r²SCAN on r²SCAN+rVV10 geometries run on Ru(0001) surface with a 1/4 ML p(2×2) oxygen adlayer in hcp hollow sites, Pt atom (in C9H15Pt; bonded to 8 C) of the adsorbed product of the step Pt(MeCp)Me3 → C9H15Pt* + H* (Pt(MeCp)Me3 dissociates at a C-H bond of the ring's methyl), coverage 0.99 per nm² (remark: the product may have lower forms) finished: Bader charge of Pt (ground state) = 0.48 e, Bader charge of Pt (with the core hole, counting its charge) = 0.45 e, adsorbate's gain of Bader electrons with the core hole (which overstates the charge transfer) = 0.75
r²SCAN-D4//PBE0-D3(BJ) run on gas-phase reaction Ge(OSiMe3)4 → Ge(OSiMe3)3 + OSiMe3 (remark: not checked against measurements) finished: bond dissociation enthalpy at 298 K = 440.6 kJ/mol
transition-state theory on HSE06-D3(BJ)//r²SCAN+rVV10 run on amorphous SiO2 with 4.1 OH per nm², reaction O-H* + Ru(EtCp)2 → O-Ru(EtCp)* + EtCpH (Ru(EtCp)2 = bis(ethylcyclopentadienyl)ruthenium) at a full inhibitor layer of butyl(dimethylamino)dimethylsilane (bound by SiMe2(nBu)(NMe2) + H* → SiC6H15* + C2H7N; 2.1 per nm²), less one molecule per cell,, 1.45 nm² cell, gas at 10 Pa (remark: not checked against measurements; an unconfirmed saddle; one patch of a glass that a learned potential made; the separated products may be too high; the slab has a lower form; with estimated vibrations) finished: log10 of the net rate per site in s⁻¹, ignoring competing reactions (150 °C) = -20.2, log10 of the net rate per site in s⁻¹, ignoring competing reactions (250 °C) = -16.1, log10 of the net rate per site in s⁻¹, ignoring competing reactions (350 °C) = -13.3
r²SCAN on HSE06 geometries run on monoclinic ZrO2 (space group P21/c), vacancy of Zr, charge -3, spin 1/2, about C1 symmetry, nucleus: Zr with 7 O at 1.96 to 2.32 Å, 4.68 Å from the atom with the most spin (remark: this charge is never the stable one) finished: quadrupole coupling eQVzz/h of ⁹¹Zr = -39.7 MHz, net spin on the atom (in its Voronoi cell) = 0.001 electrons
PBEsol ΔSCF on r²SCAN+rVV10 geometries run on fully H-covered Si(110) (one terminal H per top Si), O atom (in C5H9O2; bonded to C, and to Si of the surface; accepting an H bond from O) of reacted acetylacetone (enol) (turned into C5H9O2 (with H from the slab, on Si)), coverage 0.80 per nm² (remark: other products may be lower) finished: core-level O 1s binding energy (from the vacuum level of the adsorbate-free surface, calibrated to one measured line) = 536.28 eV
r²SCAN-D4//PBE0-D3(BJ) run on gas-phase reaction SnH3(SMe) → SnH3 + SMe (remark: not checked against measurements) finished: bond dissociation enthalpy at 298 K = 269.6 kJ/mol
ωB97M(2)//PBE0-D3(BJ) run on gas-phase reaction HfCl3(Me-amd) → HfCl3 + Me-amd, Me-amd: N,N'-dimethylacetamidinato (remark: not checked against measurements) finished: bond dissociation enthalpy at 298 K = 503.3 kJ/mol
scalar-relativistic ωB97M-V run on neutral Ne atom interacting with a neutral Tl atom in vacuum, lowest electronic state found, relative to the separate atoms (remark: not checked against measurements) finished: interaction energy (0.25 Å apart) = 7794.9 eV, interaction energy (0.3 Å apart) = 5010.9 eV, interaction energy (0.35 Å apart) = 3382.8 eV, interaction energy (0.4 Å apart) = 2374.5 eV, interaction energy (0.45 Å apart) = 1709.5 eV, interaction energy (0.5 Å apart) = 1250.9 eV
RPBE//r²SCAN+rVV10 run on HfO2(-111) (monoclinic, chlorinated surface, 9.2 Cl/nm²), reaction HfBr2* + Cl* + HBr(g) → HfBr3* + HCl(g) at a top Hf atom (originally bonded to 4 O and 3 Cl), 1.31 nm² cell (remark: not checked against measurements; includes the strain of a crowded layer; may include a rearrangement of the surface) finished: reaction energy of the ligand's uptake = 0.06 eV
PBEsol + Landauer transport run on Ta at the Σ5 (310)[001] symmetric tilt grain boundary in fcc Cu, substituting for Cu, 1.24 solute atoms per nm² (remark: the same calculation in r2SCAN missed its lab check on pure metals' clean boundaries; may not be converged) finished: specific resistance added to the clean boundary's = 0.206 fΩ m², specific resistance = 0.357 fΩ m², mean electron reflection probability = 29.1 %, Landauer conductance per area = 0.8137 ×10¹⁵ S/m²
GGA-PBEsol run on one adsorbed W atom on an Mo(100) substrate (remark: the same calculation in r2SCAN+rVV10 missed its lab check on metal adatoms) finished: adsorption energy from the free atom (negative if bound) = -8.495 eV
r²SCAN run on InAs (space group F-43m) doped with 6.6×10²⁰ cm⁻³ S occupying 3.7% of the As sublattice, periodic array of neutral dopants, at the undoped r2SCAN+rVV10 lattice, no spin-orbit coupling (remark: the same calculation in HSE06 missed its lab check; the Fermi level is uncertain; the sampled k-points may miss some valleys) finished: Fermi level above the valence band edge = 1.447 eV, rise of the absorption edge = 1.423 eV